Within SevenNet-0 (machine-learned potential), the (100) surface of marcasite FeS2 in Pnnm (8.8 Å film) is found to have a surface energy of 1.77 J/m².
Within PBEsol+D3, the (010) surface of MgCdZnSe3 in Imm2 (8.3 Å film) (remark: doubtful: it includes the strain energy of another functional's geometry) is found to have a surface energy of 0.61 J/m².
Within PET-OMat-S (machine-learned potential), the (100) surface of TaAlB in Cmcm (4.9 Å film) is found to have a surface energy of 2.63 J/m².
K6Na6Bi3Sb in Cm was studied in PBEsol, where its density equals 3.209 g/cm³, its mean distance to the nearest neighbour equals 3.357 Å, its lattice constant a equals 23.49 Å, its lattice constant b equals 5.599 Å, its lattice constant c equals 9.685 Å and its β of the conventional cell equals 114.3 °.
Within r2SCAN, La4Ni3Sb8 in Fmm2 is found to have a lattice constant a of 8.830 Å, a lattice constant b of 8.830 Å and a lattice constant c of 20.07 Å.
A (11-20) film of HgSnBi2 (about 9 Å thick ({110} on the underlying cubic axes), with Zn for the outermost Hg) was studied in HSE06, where its calculated band gap equals 0.00 eV.
Cs<sub>8</sub>AgAuBr<sub>6</sub> in Immm was studied in HSE06, where its calculated band gap equals 2.77 eV.
Within MS2, a (001)-oriented K<sub>2</sub>NaNbSe<sub>4</sub> surface in I-42m (10.9 Å thin film) is found to have a calculated band gap of 1.68 eV.